Calculated properties

We ran PBEsol on N substituting for O in CaRh3O4 [Pm-3n] (1 in 16) and found that its substitution energy is 1.92 eV. When Zn(Al) in Au-Al compound Au5Al2 [P-1, No. 2] (1 in 8) is calculated with MACE-MPA-0 (machine-learned potential), the substitution energy is 0.44 eV. We ran PBEsol on a vanadium atom occupying a Ni lattice site in nickel tantalum oxide (NiTa2O6) [P4_2/mnm, No. 136] (1 in 4) and found that its substitution energy is -2.99 eV. When Sc substituting for Pb in Pb3Ga3Ge2SbO14 [P321] (1 in 6) is calculated with PBEsol, the substitution energy is -3.20 eV. When I(S) (site 3 of 3) in Cd3S2Te [Fdd2, No. 43] (1 in 8) is calculated with PET-MAD-S 1.6 (machine-learned potential), the substitution energy is 0.76 eV. We ran r2SCAN on F(N) (site 3 of 3) in Ti5NbC3N3 [P3m1, No. 156] (1 in 12) (remark: doubtful) and found that its substitution energy is -0.88 eV. When In(Cu) in 2H-CuAlO2 [P6_3/mmc, No. 194] (1 in 8) is calculated with r2SCAN, the substitution energy is 0.99 eV. We ran r²SCAN+rVV10 on Cd substituting for Mo in cubic perovskite BaMoO3 [Pm-3m] (1 in 8) (remark: doubtful) and found that its substitution energy is 2.00 eV.